Calculated properties

## Cmcm FeAl6(001) on a P-6m2 WC(11-20) substrate, lattice match 2
r2SCAN+rVV10 results
ideal work of separation (W_sep): 4.14 J/m²
shortest distance across the interface: 1.95 Å
work function difference (FeAl6 minus WC): -0.361 eV

## P-3c1 Mg4Nb2O9(0001) on a P-3m1 CaMg2N2(0001) substrate
r2SCAN+rVV10 results
ideal work of separation (W_sep): 1.04 J/m²
shortest distance across the interface: 2.08 Å
interfacial dipole: -0.151 eV

## P-3m1 Ge2As2Te5(0001) on F-43m GaAs(111)B
r2SCAN+rVV10 results
ideal work of separation (W_sep): 0.475 J/m²
shortest distance across the interface: 2.65 Å
interfacial dipole: -0.624 eV

## I-42m Cu2CdSnS4(103) on an I-42d CuGaSe2(103) substrate
r2SCAN+rVV10 results
ideal work of separation (W_sep): 1.36 J/m²
shortest distance across the interface: 2.27 Å
interfacial dipole: -0.559 eV

## P6/mmm CoSn(0001) on a P-4m2 InGaSb2(100) [zincblende (110)] substrate
r2SCAN+rVV10 results
remark: this method failed a lab check: work of separation
ideal work of separation (W_sep): 2.20 J/m²

## Pbcn W2C(111) on a Pbcn Mo2C(111) substrate
r2SCAN+rVV10 results
ideal work of separation (W_sep): 6.90 J/m²
shortest distance across the interface: 2.08 Å
work function difference (W2C minus Mo2C): 0.308 eV

## Pm-3m VRh3(100) on a Pnma Sb2S3(100) substrate
r2SCAN+rVV10 results
remark: this method failed a lab check: work of separation
ideal work of separation (W_sep): 3.14 J/m²

## I-43d Bi4Ge3O12(100) on a Fm-3m MgO(100) substrate, lattice match 2
r2SCAN+rVV10 results
ideal work of separation (W_sep): 1.06 J/m²
shortest distance across the interface: 1.84 Å
interfacial dipole: 1.78 eV

## Fm-3m Ir(111) on a R-3m Bi2Te2Se(0001) substrate
r2SCAN+rVV10 results
remark: this method failed a lab check: work of separation
ideal work of separation (W_sep): 1.57 J/m²

## Fm-3m Th(100) on a Fddd TiSi2(010) substrate, lattice match 2
r2SCAN+rVV10 results
ideal work of separation (W_sep): 2.85 J/m²
shortest distance across the interface: 2.84 Å
work function difference (Th minus TiSi2): -0.687 eV

## R-3 CrCl3(0001) on a P3121 BaZnO2(0001) substrate
r2SCAN+rVV10 results
ideal work of separation (W_sep): 0.359 J/m²
shortest distance across the interface: 2.75 Å
interfacial dipole: 0.371 eV

## P21/m Pt6Si5(001) on Pm-3m Sr3SnO(100), fit 2
r2SCAN+rVV10 results
ideal work of separation (W_sep): 2.00 J/m²
shortest distance across the interface: 3.07 Å
work function difference (Pt6Si5 minus Sr3SnO): 2.21 eV

## R-3m CuGaO2(11-20) on a Pbam Ca2SnO4(010) substrate
r2SCAN+rVV10 results
ideal work of separation (W_sep): 1.41 J/m²
shortest distance across the interface: 1.89 Å
interfacial dipole: 1.93 eV

## P-4m2 AlInAs2(112) [zincblende (110)] on an I-42d CdSnP2(110) substrate, lattice match 2
r2SCAN+rVV10 results
ideal work of separation (W_sep): 1.64 J/m²
shortest distance across the interface: 2.35 Å
interfacial dipole: -0.0645 eV

## P-3m1 Ag2F(01-11) on a Fm-3m Cu(110) substrate
r2SCAN+rVV10 results
ideal work of separation (W_sep): 1.93 J/m²
shortest distance across the interface: 2.05 Å
work function difference (Ag2F minus Cu): 0.231 eV

## F-43m ZnSe(111)B on a P63mc CdBr2(0001) [4H polytype] substrate, lattice match 2
r2SCAN+rVV10 results
ideal work of separation (W_sep): 0.323 J/m²
shortest distance across the interface: 2.54 Å
interfacial dipole: 0.856 eV